Crystal & Symmetry & Case & lab value & Theory & Remark & Result \\
\hline
Rb2Pd3PtO6 & R-3m & - & - & DFT (r2SCAN) & - & ΔH$_f$ -0.94 eV per atom \\
MgHf4N5 & I4/m & (310) surface & - & DFT (r2SCAN) & on (310), next to Hf & energy barrier for dissociating gaseous H$_2$ on the surface (r²SCAN) 0.276 eV; r²SCAN barrier height ΔE‡ for dissociating adsorbed H$_2$ 0.39 eV; H$_2$ dissociation TS energy (r2SCAN) 0.28 eV; r2SCAN final-state (FS) energy of H$_2$ split into neighbouring adsorbates -1.11 eV \\
orthorhombic Ca-Pt-Zn compound CaPtZn$_2$ & Cmcm & - & - & DFT (r2SCAN) & - & total magnetic moment per atom 0.00 μ_B/atom \\
orthorhombic La$_3$PdSb$_2$ (lanthanum palladium antimonide) & Pnma & - & - & DFT (r2SCAN) & another defect is cheaper & formation energy of the most stable exchange antisite pair 1.72 eV \\
Fe8O9 & P-1 & - & - & r2SCAN+U & - & shear elastic modulus 68 GPa; E 178 GPa \\
AgCdInS3 & Cm & - & - & HSE06+D3 & - & computed band gap 1.32 eV \\
Ag16Ga8Al7SbTe32 & I-4 & - & - & DFT (PBEsol) & - & density 5.73 g/cm3; formation energy ΔE$_{cp}$ relative to the most competing phases 18 meV/atom \\
Y2OS2 & P21/c & - & - & DFT (r2SCAN) & - & ion-clamped dielectric constant (r²SCAN) 5.72 \\
triclinic V-Mo compound V$_2$Mo$_{13}$ & P-1 & (1-21) surface plane & - & DFT (r2SCAN) & - & E$_{surf}$ 3.05 J/m2 \\
rhombohedral InSbTe$_3$ & R3m & (01-18) surface plane & - & r2SCAN+rVV10 & - & E$_{surf}$ 0.34 J/m2 \\
triclinic Ag$_{16}$PtIn$_{15}$Te$_{24}$Se$_8$ & P1 & - & - & r2SCAN+rVV10 & - & total magnetic moment per atom 0.00 μ_B/atom \\
monoclinic CaPbAl$_4$O$_8$ (calcium lead aluminum oxide) & P2$_1$ & - & - & DFT (r2SCAN) & - & total magnetic moment per atom 0.00 μ_B/atom \\
hexagonal Ba-Ag-Cd compound BaAg$_3$Cd$_2$ & P6/mmm & (20-21) surface plane & - & DFT (r2SCAN) & - & E$_{surf}$ 0.68 J/m2 \\
rhombohedral Ca$_7$ZnZr$_8$(BO$_3$)$_{16}$ & R-3 & - & - & PBE0 & - & computed band gap 7.06 eV \\
hexagonal Lu-Ga compound Lu$_5$Ga$_3$ & P6$_3$/mcm & - & - & r2SCAN+rVV10 & - & atomic volume 23.5 Å^3/atom \\
V5Ge3 & I4/mcm & (321) surface & - & DFT (r2SCAN) & - & work function Φ 4.21 eV \\
Ra2CaOsO6 & Fm-3m & - & - & DFT (r2SCAN) & - & density 8.53 g/cm3; formation energy ΔE$_{cp}$ relative to the most competing phases -105 meV/atom; crystal binding energy relative to isolated atoms 5.49 eV per atom; D(E$_F$) 0.54 per eV per atom \\
K8Pb3CdCl16 & C2/m & - & - & r2SCAN+rVV10 & - & shear elastic modulus 10 GPa; E 25 GPa \\
tetragonal Ir-Cu-Al compound IrCuAl$_2$ & P4/mmm & - & - & r2SCAN+rVV10 & - & atomic volume 13.1 Å^3/atom \\
monoclinic CaS$_2$O$_7$ & P2$_1$/c & - & - & DFT (r2SCAN) & - & total magnetic moment per atom 0.00 μ_B/atom \\
orthorhombic Hf-Ta-Mn compound Hf$_2$TaMn$_3$ & Pbcm & elements: metals & - & r2SCAN+rVV10 & - & formation energy of the most stable exchange antisite pair -0.13 eV \\
monoclinic Zr$_8$C$_2$N & C2/m & neutral V$_{N}$ & - & DFT (r2SCAN) & - & change in total cell magnetization due to one vacancy 0.00 Bohr magnetons \\
orthorhombic La-Pd-Zn compound La$_3$Pd$_3$Zn$_8$ & Immm & - & - & DFT (r2SCAN) & - & density 7.82 g/cm3; formation energy ΔE$_{cp}$ relative to the most competing phases 33 meV/atom; crystal binding energy relative to isolated atoms 3.09 eV per atom; D(E$_F$) 0.56 per eV per atom \\
BaMg2V2O8 & I41/acd & - & - & r2SCAN+U & - & shear elastic modulus 54 GPa; E 135 GPa \\
B1 LaBi & - & - & band gap = 0 eV (NaCl type, a metal, no gap) & DFT (PBEsol) & - & computed band gap 0.00 eV \\
orthorhombic Cd$_4$Te$_3$Se & Pmm2 & Li$_{Cd}$ & - & the study of a defect (r2SCAN+rVV10, against HSE06's band edges) & - & defect formation energy at mid-gap under the most favorable growth conditions 0.29 eV \\
tetragonal TiTaSe (titanium tantalum selenide) & P4/nmm & - & - & optB86b-vdW & - & total magnetic moment per atom 0.00 μ_B/atom \\
tetragonal La$_{16}$TiCu$_{15}$Sb$_{32}$ (lanthanum titanium copper antimonide) & I-42m & - & - & r2SCAN+rVV10 & - & total magnetic moment per atom 0.00 μ_B/atom \\
tetragonal U-Ni-Ru compound UNiRu$_2$ & P4/mmm & - & - & DFT (r2SCAN) & - & atomic volume 14.9 Å^3/atom \\
Ag4Hg3Sn2Se9 & P1 & - & - & hybrid DFT (HSE06) & - & computed band gap 0.62 eV \\
monoclinic AgGa$_2$AsSe$_2$ & Cc & carriers: holes & - & HSE06 with spin-orbit coupling where it matters, at 300 K & - & density of states effective mass of holes calculated with the HSE06 hybrid functional 0.69 m0 \\
monoclinic Ti$_5$TaN$_6$ (titanium tantalum nitride) & C2/m & dilute Al impurity & - & DFT (r2SCAN) & - & E$_{sol}$(Al_N) 6.58 eV; enthalpy of solution of Al substituting for N at the solubility limit 7.51 eV; relaxation volume of Al on the N site 12.9 Å³ \\